With DFT (LDA), we obtain for tetragonal Ta$_{4}$RhNi [I422] (using the Ta$_{4}$RhSn cell parameters) a DOS within ~0.2 eV of E$_{F}$ of 0.962 states/eV per atom.

With DFT-r2SCAN, we obtain for trigonal Pb$_{3}$Sn$_{3}$SSe$_{5}$ [P3m1] a ΔE$_{f}$ of -0.54 eV/atom.

With r2SCAN+D3(BJ), we obtain for rhombohedral MgNSe$_{3}$ [R-3] a mean atomic volume of 20.0 A^3/atom.

Calculations on Be2AlGaSi2N6 [P1] with DFT-PBEsol yield a m$_{h}$* (harmonic average over directions) of 0.820 m0.

With MS-PBEl, we obtain for trigonal HfWSi$_{2}$C$_{4}$ [P3m1] (P3m1 atomic arrangement with 30% mixed pairs) a mean atomic volume of 12.4 A^3/atom.

Calculations on α-quartz GeO2 [P3121] (+0.75% uniaxial strain along [1-100]) with DFT-PBEsol (remark: doubtful) yield a m$_{h}$* (harmonic average over directions) of 5.725 m0.

Calculations on Pt5Ag4 [I4/mmm] with DFT-r2SCAN yield a reflectance at 589 nm of 67.38 %, a refractive index at 589 nm of 1.992, an Im(ñ) at 589 nm of 3.934, a refractive index at 193 nm of 1.319 and an Im(ñ) at 193 nm of 1.520.

With DFT-r2SCAN, we obtain for Co2AlSn [Cmcm] a theoretical E$_{gap}$ of 0.00 eV.

With DFT-r2SCAN, we obtain for orthorhombic CrHfTaC$_{3}$ [Imm2] a ΔE$_{f}$ of -0.59 eV/atom.

With PET-MAD-S 1.6 (machine-learned potential), we obtain for tetragonal YScIn$_{6}$ [P4/mmm] a mean atomic volume of 23.6 A^3/atom.

With DFT-PBEsol, we obtain for monoclinic Co$_{2}$PdPt$_{2}$ [C2/m] (using the Co$_{2}$PdNi$_{2}$ cell parameters) a magnetization M of 0.84 μB per atom.

With DFT-r2SCAN, we obtain for tetragonal Sc$_{3}$Au$_{2}$Zn [P4/mmm] a DOS within ~0.2 eV of E$_{F}$ of 0.638 states/eV per atom.

With r2SCAN+rVV10, we obtain for hexagonal V$_{4}$C$_{2}$AsSe [P-6m2] a ΔE$_{f}$ of -0.68 eV/atom.

With DFT-PBEsol, we obtain for orthorhombic RbAuSe [Cmcm] (+1% isotropic strain within the (001) plane) a relative permittivity ε$_{r}$ (electronic contribution, averaged over directions) of 4.824 and a zero-frequency electronic refractive index (directional average) of 2.196.

Calculations on orthorhombic Pd$_{5}$Bi [Cmme] (uniaxial strain ∥ [100]: +2.25%) with DFT-PBEsol yield a mean atomic volume of 16.1 A^3/atom.

Calculations on orthorhombic Mn$_{2}$HfWO$_{8}$ [Cmmm] with DFT-HSE06 yield a highest spin magnetic moment among all atomic sites of 3.775 μ_B.